Relaxed structures from a DFT study of atomic H adsorbed on Al-terminated Al3Ta(110) precovered with 8.6 Cl per nm²

They can include metastable forms and reference structures, such as a clean host or a free molecule. Learned potentials proposed many of the starting structures, and made any amorphous part.

A slab (Al66Cl12HTa18), relaxed in rev-vdW-DF2 with the first 48 atoms held:
97
Lattice="10.8783 0 0 -2.7196 12.8247 0 0 0 25" pbc="T T F"
Al 1.36 2.138 6
Al 4.079 2.138 6
Al 6.799 2.138 6
Al 9.518 2.138 6
Al -1.36 6.412 6
Al 1.36 6.412 6
Al 4.079 6.412 6
Al 6.799 6.412 6
Al -1.36 10.687 6
Al 1.36 10.687 6
Al 4.079 10.687 6
Al 6.799 10.687 6
Al 0 0 7.36
Ta 2.72 0 7.36
Al 5.439 0 7.36
Ta 8.159 0 7.36
Ta 0 4.275 7.36
Al 2.72 4.275 7.36
Ta 5.439 4.275 7.36
Al 8.159 4.275 7.36
Al 0 8.55 7.36
Ta 2.72 8.55 7.36
Al 5.439 8.55 7.36
Ta 8.159 8.55 7.36
Al 1.36 2.138 8.72
Al 4.079 2.138 8.72
Al 6.799 2.138 8.72
Al 9.518 2.138 8.72
Al -1.36 6.412 8.72
Al 1.36 6.412 8.72
Al 4.079 6.412 8.72
Al 6.799 6.412 8.72
Al -1.36 10.687 8.72
Al 1.36 10.687 8.72
Al 4.079 10.687 8.72
Al 6.799 10.687 8.72
Ta 0 0 10.079
Al 2.72 0 10.079
Ta 5.439 0 10.079
Al 8.159 0 10.079
Al 0 4.275 10.079
Ta 2.72 4.275 10.079
Al 5.439 4.275 10.079
Ta 8.159 4.275 10.079
Ta 0 8.55 10.079
Al 2.72 8.55 10.079
Ta 5.439 8.55 10.079
Al 8.159 8.55 10.079
Al 4.067 2.145 11.414
Al 6.808 2.145 11.413
Al 1.357 6.412 11.421
Al 4.076 6.378 11.444
Al -1.346 10.681 11.407
Al 6.787 10.68 11.407
Al -1.357 6.448 11.461
Al 6.803 6.415 11.49
Al 1.348 2.184 11.571
Al 9.535 2.18 11.561
Al 1.372 10.634 11.57
Al 4.067 10.634 11.572
Ta -0.006 4.405 12.707
Ta 2.725 8.411 12.705
Ta 5.441 4.275 12.75
Ta 8.159 8.554 12.79
Ta -0.002 12.819 12.811
Ta 5.439 12.817 12.81
Al 5.437 0.018 12.866
Al 2.696 4.239 12.901
Al 8.179 4.212 12.879
Al 0.032 8.575 12.894
Al 5.413 8.574 12.902
Al 8.158 12.803 12.862
Al 4.09 2.207 14.1
Al 6.781 2.194 14.1
Al -1.355 10.628 14.093
Al 6.792 10.625 14.094
Al 1.369 6.414 14.222
Al 6.711 6.216 14.333
Al -1.317 6.324 14.268
Al 4.057 6.42 14.254
H 8.139 7.651 14.421
Al 9.278 1.146 14.916
Al 1.6 1.152 14.917
Cl -0.003 3.007 14.907
Cl 2.717 9.798 14.913
Al 1.125 11.666 14.915
Al 4.307 11.661 14.913
Cl 8.168 5.496 15.988
Cl 2.715 5.596 16.001
Cl -0.036 7.255 15.975
Cl 5.474 7.259 15.994
Cl 3.053 2.225 16.317
Cl 7.814 2.183 16.329
Cl -0.35 10.599 16.31
Cl 5.783 10.605 16.315
Cl 0.002 0.343 16.477
Cl 2.713 12.464 16.484

A slab (Al66Cl12HTa18), relaxed in rev-vdW-DF2 with the first 48 atoms held:
97
Lattice="10.8783 0 0 -2.7196 12.8247 0 0 0 25" pbc="T T F"
Al 1.36 2.138 6
Al 4.079 2.138 6
Al 6.799 2.138 6
Al 9.518 2.138 6
Al -1.36 6.412 6
Al 1.36 6.412 6
Al 4.079 6.412 6
Al 6.799 6.412 6
Al -1.36 10.687 6
Al 1.36 10.687 6
Al 4.079 10.687 6
Al 6.799 10.687 6
Al 0 0 7.36
Ta 2.72 0 7.36
Al 5.439 0 7.36
Ta 8.159 0 7.36
Ta 0 4.275 7.36
Al 2.72 4.275 7.36
Ta 5.439 4.275 7.36
Al 8.159 4.275 7.36
Al 0 8.55 7.36
Ta 2.72 8.55 7.36
Al 5.439 8.55 7.36
Ta 8.159 8.55 7.36
Al 1.36 2.138 8.72
Al 4.079 2.138 8.72
Al 6.799 2.138 8.72
Al 9.518 2.138 8.72
Al -1.36 6.412 8.72
Al 1.36 6.412 8.72
Al 4.079 6.412 8.72
Al 6.799 6.412 8.72
Al -1.36 10.687 8.72
Al 1.36 10.687 8.72
Al 4.079 10.687 8.72
Al 6.799 10.687 8.72
Ta 0 0 10.079
Al 2.72 0 10.079
Ta 5.439 0 10.079
Al 8.159 0 10.079
Al 0 4.275 10.079
Ta 2.72 4.275 10.079
Al 5.439 4.275 10.079
Ta 8.159 4.275 10.079
Ta 0 8.55 10.079
Al 2.72 8.55 10.079
Ta 5.439 8.55 10.079
Al 8.159 8.55 10.079
Al 4.075 2.148 11.415
Al 6.785 2.142 11.372
Al 1.349 6.413 11.383
Al 4.078 6.382 11.434
Al 6.805 6.402 11.402
Al -1.349 10.682 11.399
Al 6.783 10.679 11.408
Al -1.35 6.447 11.456
Al 1.363 2.199 11.596
Al 9.513 2.181 11.572
Al 1.375 10.635 11.568
Al 4.069 10.625 11.584
Ta -0.021 4.393 12.716
Ta 2.715 8.423 12.703
Al 5.439 0.018 12.844
Ta 5.435 4.287 12.788
Ta 8.163 8.549 12.814
Ta -0.004 12.809 12.831
Ta 5.437 12.795 12.849
Al 8.172 4.33 12.865
Al 2.687 4.355 12.95
Al 0.031 8.55 12.863
Al 8.147 12.813 12.854
Al 5.415 8.524 12.955
Al 7.078 2.163 13.937
Al 3.828 2.179 14.063
Al 1.344 6.447 14.09
Al 6.713 6.391 14.086
Al -1.347 10.62 14.085
Al 6.782 10.602 14.098
Al 4.045 6.466 14.243
Al 9.524 6.316 14.322
H 8.544 7.917 14.5
Cl -0.075 2.908 14.894
Cl 2.706 9.794 14.903
Al 1.124 11.636 14.915
Al 4.292 11.62 14.938
Al 1.525 1.055 14.958
Al 9.267 0.99 15.088
Cl 5.576 3.187 15.333
Cl 7.818 5.856 16.015
Cl 0.184 6.803 16.084
Cl -0.312 10.382 16.231
Cl 5.731 10.402 16.277
Cl 2.774 2.267 16.373
Cl 4.041 6.328 16.423
Cl 0.101 0.079 16.475
Cl 2.681 12.458 16.482
Cl 8.189 1.827 16.791

A slab (Al66Cl12Ta18), relaxed in rev-vdW-DF2 with the first 48 atoms held:
96
Lattice="10.8783 0 0 -2.7196 12.8247 0 0 0 25" pbc="T T F"
Al 1.36 2.138 6
Al 4.079 2.138 6
Al 6.799 2.138 6
Al 9.518 2.138 6
Al -1.36 6.412 6
Al 1.36 6.412 6
Al 4.079 6.412 6
Al 6.799 6.412 6
Al -1.36 10.687 6
Al 1.36 10.687 6
Al 4.079 10.687 6
Al 6.799 10.687 6
Al 0 0 7.36
Ta 2.72 0 7.36
Al 5.439 0 7.36
Ta 8.159 0 7.36
Ta 0 4.275 7.36
Al 2.72 4.275 7.36
Ta 5.439 4.275 7.36
Al 8.159 4.275 7.36
Al 0 8.55 7.36
Ta 2.72 8.55 7.36
Al 5.439 8.55 7.36
Ta 8.159 8.55 7.36
Al 1.36 2.138 8.72
Al 4.079 2.138 8.72
Al 6.799 2.138 8.72
Al 9.518 2.138 8.72
Al -1.36 6.412 8.72
Al 1.36 6.412 8.72
Al 4.079 6.412 8.72
Al 6.799 6.412 8.72
Al -1.36 10.687 8.72
Al 1.36 10.687 8.72
Al 4.079 10.687 8.72
Al 6.799 10.687 8.72
Ta 0 0 10.079
Al 2.72 0 10.079
Ta 5.439 0 10.079
Al 8.159 0 10.079
Al 0 4.275 10.079
Ta 2.72 4.275 10.079
Al 5.439 4.275 10.079
Ta 8.159 4.275 10.079
Ta 0 8.55 10.079
Al 2.72 8.55 10.079
Ta 5.439 8.55 10.079
Al 8.159 8.55 10.079
Al 4.069 2.15 11.417
Al 6.808 2.15 11.418
Al -1.353 6.446 11.449
Al 1.36 6.412 11.424
Al 4.074 6.378 11.449
Al -1.349 10.675 11.417
Al 6.791 10.675 11.418
Al 6.8 6.412 11.471
Al 1.348 2.186 11.572
Al 9.534 2.184 11.569
Al 1.372 10.639 11.573
Al 4.065 10.641 11.57
Ta 5.443 4.281 12.744
Ta -0.005 4.408 12.702
Ta 2.726 8.416 12.702
Ta 8.156 8.543 12.745
Ta 2.72 0 12.808
Ta 8.159 0 12.809
Al 5.439 0.025 12.868
Al 8.177 4.248 12.904
Al 2.7 4.257 12.903
Al 0.021 8.567 12.903
Al 5.423 8.574 12.904
Al 8.16 12.8 12.867
Al 4.09 2.216 14.098
Al 6.79 2.212 14.099
Al -1.368 10.609 14.098
Al 6.81 10.613 14.099
Al 1.361 6.412 14.236
Al 4.093 6.407 14.269
Al 6.8 6.412 14.309
Al 9.507 6.417 14.268
Al 1.599 1.157 14.917
Al 9.283 1.156 14.918
Cl -0.001 3.022 14.908
Cl 2.722 9.802 14.909
Al 1.122 11.668 14.917
Al 4.316 11.668 14.918
Cl 8.158 5.548 16.013
Cl 2.723 5.573 15.988
Cl -0.001 7.252 15.988
Cl 5.442 7.277 16.012
Cl 3.057 2.222 16.316
Cl 7.823 2.208 16.323
Cl -0.336 10.602 16.316
Cl 5.778 10.617 16.323
Cl 0.004 0.356 16.482
Cl 2.717 12.469 16.481
